Computed values

With r2SCAN+U, with HSE06's ε∞, we obtain for Cu2Ge3O8 (C2/m, #12) a highest vibration at Γ, with the longitudinal shift of 756 cm⁻¹ and a static birefringence of 0.45.

Calculations on erbium borate (P-1, #2) with PBE0 (remark: 4f levels left out) yield a calculated least direct gap of 7.70 eV.

With PBEsol, we obtain for V6GaSi (Pm-3, #200) a density of 6.51 g/cm³, an energy above competing phases of 5 meV/atom and a states at Fermi level of 1.95 per eV per atom.

Calculations on a (1 0 0)-oriented surface of ZrPtGe (F-43m, #216) with r²SCAN yield a surface energy of 2.0 J/m2.

With r²SCAN, we obtain for BaMg2Bi2 (P-3m1, #164) a shear modulus of 24 GPa and a Young's modulus of 59 GPa.

With HSE06, we obtain for K7Na3Zn4Ge4S17 (P-43m, #215) an energy of formation of -1.0 eV/atom.

Experiment gives WC (P-6m2) a density of 15.8 g/cm³ (ceramic, sintered) and a cohesive energy of 376 kcal/mol. With r²SCAN, we obtain for tungsten monocarbide (Fm-3m, #225) a density of 15.66 g/cm³, an energy above competing phases of 496 meV/atom, a cohesive energy of 7.48 eV/atom and a states at Fermi level of 0.50 per eV per atom.

Calculations on platinum(IV) selenide (R-3m, #166) with HSE06+D3 yield an electronic permittivity of 14.36, a lowest optical vibration at Γ of 192 cm⁻¹ and a highest vibration at Γ, with the longitudinal shift of 246 cm⁻¹.

With r2SCAN+rVV10, we obtain for Ni2Ir2Cu (C2/m, #12) a ratio of the second-greatest to the greatest of the three principal plasma energies of 0.97, a share of sunlight that a flat surface absorbs of 29 %, a transmittance of daylight through a film 10 nm thick of 10 %, a plasmonic quality −ε1/ε2 at 633 nm of 0.27, a reflectance at 633 nm of 70 % and a contrast of the reflectance between polarisations at 633 nm of 6 points.

Calculations on LiCu2TaS4 (P-42m, #111) (temperature: 300) with Boltzmann equation in PET-MAD, on a structure that the potential relaxed and DFT didn't yield a mean lattice thermal conductivity at 300 K by the Boltzmann equation in a learned potential of 5.00 W/(m K), a lattice thermal conductivity in its best direction at 300 K by the Boltzmann equation in a learned potential of 6.54 W/(m K), a lattice thermal conductivity in its worst direction at 300 K by the Boltzmann equation in a learned potential of 1.91 W/(m K), a ratio of the best direction's lattice thermal conductivity to the worst's at 300 K by the Boltzmann equation in a learned potential of 3.42, a mean lattice thermal conductivity with one isotope of each element at 300 K by the Boltzmann equation in a learned potential of 5.02 W/(m K) and a mean width of the phonons, as a share of their frequency, at 300 K by the Boltzmann equation in a learned potential of 3.68 %.

With HSE06, we obtain for Cu2AlBTe4 (I-4) a calculated band gap of 1.9 eV.

Calculations on KMnTe2 (I-4m2, #119) with r²SCAN yield a volume of 34 Å³/atom.

With r2SCAN, for the best-conducting or the mean polarisation, we obtain for CaYSi4 (I-4m2, #119) an energy of the lowest plasmon for the best-conducting or the mean polarisation of 15.55 eV.

Calculations on TlGeTaO5 (Pnma) with HSE06 yield a calculated band gap of 4.1 eV.

With HSE06, we obtain for AgMn4O8 (Cm, #8) a calculated least direct gap of 1.94 eV.

Calculations on CaLa(O2)2F (Pnma) with r²SCAN yield a strongest Raman line above 50 cm⁻¹ of 882 cm⁻¹, a scattering efficiency of the strongest Raman line above 50 cm⁻¹ of 131.1 10⁻⁹ per cm and steradian, a scattering efficiency of all the Raman lines above 50 cm⁻¹, longitudinal ones aside of 399.4 10⁻⁹ per cm and steradian, a share of the strongest Raman line in the spectrum's area of 33 % and a highest vibration at Γ, without the longitudinal shift of 888 cm⁻¹.